formula	space group	system	functional	remark	net magnetic moment [μB per atom]
In1 Nd1 O1 S1	P4/nmm	constrained to the NdNaOS lattice	PBEsol	-	0.70
Ba3 Mn2 O8	R-3m	uniaxial strain ∥ [0001]: +1.5%	r²SCAN+rVV10	-	0.31
Br8 Cs4 Fe1 Li1	P4/mmm	-	PBE	-	0.20
L12 MnZn3	Pm-3m	spins alternating (110) planes	RPBE	-	0.00
C1 Pb1 Sn1 Ti1	P3m1	at p = 1 GPa	LDA	-	0.08
Cd1 Co1 O2	P-4m2	-	PBE	not the ground state	0.76
HfTi2VO8	P2	+2% uniaxial strain along [010], other dimensions held	LDA	-	0.08
O3 Ti1 V1	R3c	-	LDA	not the ground state	0.24